Computed values

Si substituting for Al at the Σ3 (112)[1$\bar{1}$0] symmetric tilt grain boundary in CsCl-type NiAl (solute coverage 4.98 atoms/nm²) was studied in DFT (r2SCAN), where its shortest Si-Ni distance equals 2.32 Å, its shortest Si-Al distance equals 2.58 Å, its Bader charge of the Si solute equals -0.18 e and its expansion normal to the boundary, relative to the clean one equals -0.06 Å.